Calculated properties

With r2SCAN, we obtain for half-Heusler ErPdSb(1 1 0) surface a surface energy per unit area of 1.29 J/m².
Calculations on the (111) surface of Tb2Ni2In [Cmmm] (no spin) with r2SCAN yield a surface energy per unit area of 1.22 J/m².
Calculations on tetragonal Be3Te4Zn(1 1 0) surface [I-42m] with r2SCAN+rVV10 yield a surface energy per unit area of 0.54 J/m².
With r2SCAN, we obtain for double perovskite Ba2O6WZn(1 1 1) surface a surface energy per unit area of 0.97 J/m².
With r2SCAN, we obtain for cubic As6Rh7Tb4(1 0 0) surface [Im-3m] a surface energy per unit area of 1.49 J/m².
With r2SCAN, we obtain for the (21-31) surface of In3AlO6 [R-3] (remark: may be polar) a surface energy per unit area of 1.32 J/m².
With r2SCAN, we obtain for the (201) surface of Bi12CoIn3O28 [C2] (no spin) (remark: perhaps lowered by a distortion) a surface energy per unit area of 0.75 J/m².
With r2SCAN, we obtain for monoclinic Cl2CsKO8(1 0 0) surface [P2_1/m] (remark: perhaps lowered by a distortion) a surface energy per unit area of 0.14 J/m².
With r2SCAN, we obtain for monoclinic Cs24O24Pr7Y(3 1 -2) surface [Cm] a surface energy per unit area of 0.23 J/m².
Calculations on orthorhombic B3Ba5CNO9(0 2 1) surface [C222_1] with r2SCAN yield a surface energy per unit area of 0.73 J/m².
Calculations on orthorhombic Co4Ga4Ho3(1 2 1) surface [Immm] with r2SCAN yield a surface energy per unit area of 1.27 J/m².
With r2SCAN, we obtain for hexagonal Co3Ga2La(0001) surface [P6/mmm] a surface energy per unit area of 1.56 J/m².
Calculations on monoclinic AsBeZr2(1 0 0) surface [P2_1/m] with r2SCAN yield a surface energy per unit area of 1.89 J/m².
Calculations on rhombohedral As4HgIn4Se(11-23) surface [R3m] with r2SCAN+rVV10 yield a surface energy per unit area of 0.68 J/m².
With r2SCAN+rVV10, we obtain for cubic Hf3NZn3(1 1 0) surface [Fd-3m] a surface energy per unit area of 2.34 J/m².
Calculations on monoclinic CoSi2Ta2(2 0 -1) surface [C2/m] with r2SCAN yield a surface energy per unit area of 2.28 J/m².
Calculations on orthorhombic AlCTa3(0 0 1) surface [Cmcm] with PBEsol yield a surface energy per unit area of 2.68 J/m².
Calculations on the (100) surface of Mg4TeSe2S [P-4m2] with r2SCAN+rVV10 yield a surface energy per unit area of 0.59 J/m².
Calculations on tetragonal Ag2GeMgO4(1 0 1) surface [I-4] with r2SCAN (remark: may be polar) yield a surface energy per unit area of 0.95 J/m².
With r2SCAN, we obtain for monoclinic Cu13Ge2(1 0 0) surface [C2/m] a surface energy per unit area of 1.35 J/m².
Calculations on zinc-blende CdSe(1 1 0) surface with r2SCAN yield a surface energy per unit area of 0.37 J/m².
With r2SCAN+rVV10, we obtain for the (11-20) surface of InMo3Te3 [P63/m] a surface energy per unit area of 0.30 J/m².
Calculations on scheelite F4LiLu(1 0 0) surface with r2SCAN yield a surface energy per unit area of 0.73 J/m².
With r2SCAN, we obtain for the (110) surface of Na3Pd20P6 [Fm-3m] a surface energy per unit area of 1.29 J/m².
With r2SCAN, we obtain for rhombohedral C3NTa6(01-15) surface [R3] a surface energy per unit area of 3.06 J/m².
Calculations on the (10-12) surface of Hf4AlC2N [P63mc] with r2SCAN yield a surface energy per unit area of 2.24 J/m².
Calculations on the (101) surface of HfRuSi [Ima2] with r2SCAN yield a surface energy per unit area of 2.20 J/m².
Calculations on monoclinic AlHfMn8Zr2(2 0 -1) surface [Cm] with r2SCAN yield a surface energy per unit area of 1.95 J/m².
Calculations on monoclinic TiV4W(3 0 -1) surface [C2/m] with r2SCAN yield a surface energy per unit area of 2.69 J/m².
With r2SCAN+rVV10, we obtain for orthorhombic LaOS(1 0 0) surface [Cmce] (remark: may be polar) a surface energy per unit area of 1.94 J/m².
Calculations on hexagonal Ga3Sb3Sc10(11-22) surface [P-62m] with r2SCAN+rVV10 yield a surface energy per unit area of 1.37 J/m².
Calculations on orthorhombic ordered GaAl2O5(1 0 0) surface [Pnnm] with r2SCAN yield a surface energy per unit area of 1.00 J/m².